First-principles data

PBEsol on HSE06 geometries predicts that Sc on Hf's site next to Ta on Hf's site in HfO2 (Pca21) (charge +1, spin 1/2, about C1 symmetry, nucleus: Ta with 7 O at 1.89 to 2.21 Å, part of the defect, 3.48 Å from the atom with the most spin) (remark: transition-metal guests' couplings missed their lab check; the electron may be partly the host's own; the isotropic part lacks core polarization) has a dipolar hyperfine coupling constant of ¹⁸¹Ta (T in A∥ = a_iso + 2T) of 0.13 MHz.
r2SCAN on HSE06 geometries gives tantalum substituting for zirconium adjacent to calcium substituting for zirconium in monoclinic ZrO2 (charge 0, spin 1/2, about C1 symmetry, nucleus: Ta with 7 O at 1.85 to 2.27 Å, part of the defect, 4.4 Å from the atom with the most spin) (remark: transition-metal guests' couplings missed their lab check; this charge is never the stable one; the isotropic part lacks core polarization; in a test radical the isotropic part was over 25% off the all-electron value) a dipolar hyperfine coupling constant of ¹⁸¹Ta (T in A∥ = a_iso + 2T) of -0.10 MHz.